{"formula": "Ag4AuIn", "sg": "Cmmm", "xc": "DFT-r2SCAN", "bare plasma frequency ω_pl [eV]": 7.95, "square root of the mean-square Fermi velocity [×10⁵ m/s]": 12.8, "λ × ρ_0 [×10⁻¹⁶ Ω m²]": 10.3, "lowest Drude plasma frequency [eV]": 7.45, "largest intraband plasma frequency [eV]": 8.33, "resistivity scaling figure of merit ρλ for the best axis [×10⁻¹⁶ Ω m²]": 9.36}
{"formula": "Zr2Pd2In", "sg": "P4/mbm", "xc": "DFT-r2SCAN", "electric field gradient (EFG) V_zz at zirconium nuclei [×10²¹ V/m²]": 5.99, "η of the EFG at Zr": 0.68, "unsigned quadrupole coupling constant (QCC) of Zr [MHz]": 25.5, "highest nuclear quadrupole resonance frequency of zirconium [MHz]": 7.11, "electric field gradient (EFG) V_zz at palladium nuclei [×10²¹ V/m²]": 9.17, "η of the EFG at Pd": 0.42}
{"formula": "HfTiNi2", "sg": "R-3m", "xc": "DFT-r2SCAN", "Fermi-level DOS projected onto Hf 5d orbitals (per eV per Hf atom)": 0.39, "Fermi-level DOS projected onto Ti 3d orbitals (per eV per Ti atom)": 0.77, "Fermi-level DOS projected onto Ni 3d orbitals (per eV per Ni atom)": 0.23}
{"formula": "Na2BaCaCl6", "sg": "R3", "xc": "DFT-HSE06", "theoretical E_gap [eV]": 6.73}
{"formula": "Mg4RhAg2", "sg": "R-3m", "xc": "DFT-r2SCAN", "imaginary part of the dielectric constant due to interband transitions at 0.5 eV": 73, "imaginary part of the dielectric constant due to interband transitions at 0.75 eV": 36, "imaginary part of the dielectric constant due to interband transitions at 1 eV": 26, "imaginary part of the dielectric constant due to interband transitions at 1.25 eV": 22, "imaginary part of the dielectric constant due to interband transitions at 1.5 eV": 16, "imaginary part of the dielectric constant due to interband transitions at 2 eV": 16}
{"formula": "TiSnBi", "sg": "Fddd", "xc": "DFT-r2SCAN", "total DOS at the Fermi energy calculated with SOC [per eV per atom]": 0.50}
{"formula": "Ba2Rh5B4", "sg": "Fmmm", "xc": "DFT-r2SCAN", "mean ε2 over 800–2500 nm (interband only, no Drude term)": 26}
{"formula": "Pt5As", "sg": "C2/m", "xc": "DFT-r2SCAN", "imaginary part of the dielectric constant due to interband transitions at 3 eV": 14, "imaginary part of the dielectric constant due to interband transitions at 5 eV": 8.0}